Computed values

## adsorbate-free As-terminated Si(001) surface with 2×1 periodicity, neutral Sb atom on Si's site, 2.36 nm² cell
r2SCAN+rVV10 results
remark: includes a rearrangement of the surface
d̄(Sb–host), third layer, under-row site: 2.53 Å